Computed values

When SiI3CH3* dissociation to SiI2CH3* + I* over Si-terminated TiSi(210) (lattice constants b < c < a) is calculated with harmonic transition-state theory on RPBE//rev-vdW-DF2 (remark: an adsorbate has partly split; the saddle is mainly another motion than the bond's breaking), the base-10 logarithm of the forward reaction rate constant in s⁻¹ at 200 °C is 12.4, the base-10 logarithm of the forward reaction rate constant in s⁻¹ at 300 °C is 12.4 and the base-10 logarithm of the forward reaction rate constant in s⁻¹ at 400 °C is 12.4.
We ran harmonic transition-state theory on RPBE//rev-vdW-DF2 on the reaction H2O* + F* → HF* + OH* on Ir(111) precovered with 13.6 F per nm² (1.03 nm² cell) (remark: the barrier may be too low, as DFT didn't follow the whole path; may be too fast, as any rise to the separated fragments isn't counted) and found that its log10 of the forward rate constant in site⁻¹ s⁻¹ at 200 °C and unit coverages is 7.1, its log10 of the forward rate constant in site⁻¹ s⁻¹ at 300 °C and unit coverages is 8.2 and its log10 of the forward rate constant in site⁻¹ s⁻¹ at 400 °C and unit coverages is 9.0.